Calculated properties

Within SevenNet-0+D3(BJ) (machine-learned potential), BiSbSe2Te in C2/m is found to have a lowest zone-centre optic mode frequency (negative when imaginary) of 30.01 cm-1.
orthorhombic hafnium cobalt germanide Hf3Co2Ge3 in Cmcm, orthorhombic was studied in SevenNet-l3i5 (machine-learned potential), where its lowest zone-centre optic mode frequency (negative when imaginary) equals 47.35 cm-1.
Within MACE-MPA-0 (machine-learned potential), ScInN2 in C2/m is found to have a lowest zone-centre optic mode frequency (negative when imaginary) of 108.9 cm-1.
monoclinic zirconium tin sulfide ZrSnS4 in P2/m, monoclinic was studied in PBE+D3(BJ), where its lowest zone-centre optic mode frequency (negative when imaginary) equals 38.08 cm-1.
Within EAM (force field), NiAgAl2 in R-3m (remark: doubtful: it relaxed to a cell whose proportions differ from the given one's by over 8%) is found to have a lowest zone-centre optic mode frequency (negative when imaginary) of 57.82 cm-1.
Within MACE-MPA-0 (machine-learned potential), In2AlPAs2 in P3m1 is found to have a lowest zone-centre optic mode frequency (negative when imaginary) of 49.89 cm-1.
Within PET-OMat-S (machine-learned potential), Ge4S2SeTe in Cm (remark: doubtful: it relaxed to a cell whose proportions differ from the given one's by over 8%) is found to have a lowest zone-centre optic mode frequency (negative when imaginary) of 51.99 cm-1.
Y3Si2I in P-3m1 was studied in PBEsol, where its lowest zone-centre optic mode frequency (negative when imaginary) equals 69.78 cm-1.
orthorhombic zirconium titanium nitride ZrTiN in Pmn21, orthorhombic was studied in PET-OMat-S (machine-learned potential), where its lowest zone-centre optic mode frequency (negative when imaginary) equals 91.36 cm-1.
hexagonal Cu2SnBi intermetallic in P-6m2, hexagonal was studied in PBEsol, where its lowest zone-centre optic mode frequency (negative when imaginary) equals 87.79 cm-1.
Within PBEsol, orthorhombic Si3GeSn2 in Imm2, orthorhombic is found to have a lowest zone-centre optic mode frequency (negative when imaginary) of 56.90 cm-1.
monoclinic scandium indium nitride Sc3In2N5 in C2/m, monoclinic was studied in PET-OMat-S+D3(BJ) (machine-learned potential), where its lowest zone-centre optic mode frequency (negative when imaginary) equals 128.9 cm-1.
MgGeO3 in C2/m was studied in PBE, where its lowest zone-centre optic mode frequency (negative when imaginary) equals 115.2 cm-1.
monoclinic lithium scandium bismuth sulfide Li2ScBiS4 in C2/m, monoclinic was studied in PBEsol, where its lowest zone-centre optic mode frequency (negative when imaginary) equals 75.63 cm-1.
Within PET-MAD-S 1.6+D3(BJ) (machine-learned potential), monoclinic Bi2Sb2Se3Te3 in C2/m, monoclinic is found to have a lowest zone-centre optic mode frequency (negative when imaginary) of 42.90 cm-1.
Within LDA, trigonal Zn2SeTe in P3m1, trigonal is found to have a lowest zone-centre optic mode frequency (negative when imaginary) of 43.79 cm-1.
orthorhombic Ti2N2O in Cmc21, orthorhombic was studied in MACE-MPA-0 (machine-learned potential), where its lowest zone-centre optic mode frequency (negative when imaginary) equals 79.82 cm-1.
PdNiGeSi in P21/m was studied in PBEsol, where its lowest zone-centre optic mode frequency (negative when imaginary) equals 106.3 cm-1.
Ni2Cu3 in Immm was studied in EAM (force field), where its lowest zone-centre optic mode frequency (negative when imaginary) equals 92.94 cm-1.
tetragonal IrCuAl2 intermetallic in P4/mmm, tetragonal was studied in PET-MAD-S 1.6 (machine-learned potential), where its lowest zone-centre optic mode frequency (negative when imaginary) equals 118.2 cm-1.
Within PBEsol, trigonal mercury zinc sulfide HgZnS2 in P3m1, trigonal is found to have a lowest zone-centre optic mode frequency (negative when imaginary) of 40.95 cm-1.
Within PET-OMat-S (machine-learned potential), Mn2ZnAl in P4/mmm is found to have a lowest zone-centre optic mode frequency (negative when imaginary) of 162.1 cm-1.
Within PBEsol, Pb3S2Se in I4/mmm is found to have a lowest zone-centre optic mode frequency (negative when imaginary) of 27.72 cm-1.
monoclinic rubidium calcium hafnium selenide Rb2CaHfSe4 in C2/m, monoclinic was studied in PET-MAD-S 1.6 (machine-learned potential), where its lowest zone-centre optic mode frequency (negative when imaginary) equals 52.18 cm-1.
Within MACE-MPA-0 (machine-learned potential), orthorhombic hafnium zirconium nitride Hf4ZrN5 in Immm, orthorhombic is found to have a lowest zone-centre optic mode frequency (negative when imaginary) of 80.11 cm-1.
SrCa2F6 in I4/mmm was studied in PBEsol, where its lowest zone-centre optic mode frequency (negative when imaginary) equals 102.8 cm-1 and its ε_∞ (isotropic average) equals 2.306.
Within SevenNet-0 (machine-learned potential), RhCo in Pmmn is found to have a lowest zone-centre optic mode frequency (negative when imaginary) of 89.22 cm-1.
YScN2 in P4/nmm was studied in PBE, where its lowest zone-centre optic mode frequency (negative when imaginary) equals 119.3 cm-1.
hexagonal MoPBr in P63mc, hexagonal was studied in PBE+D3(BJ), where its lowest zone-centre optic mode frequency (negative when imaginary) equals 40.99 cm-1.
tetragonal TiCu2Al intermetallic in P4mm, tetragonal was studied in EAM (force field) (remark: doubtful: it relaxed to a cell whose proportions differ from the given one's by over 8%), where its lowest zone-centre optic mode frequency (negative when imaginary) equals 151.4 cm-1.
Within MACE-MPA-0+D3(BJ) (machine-learned potential), monoclinic KLaC2O6 in Cm, monoclinic is found to have a lowest zone-centre optic mode frequency (negative when imaginary) of 75.25 cm-1.
RuCo5Ni in Cm was studied in SevenNet-l3i5 (machine-learned potential), where its lowest zone-centre optic mode frequency (negative when imaginary) equals 104.0 cm-1.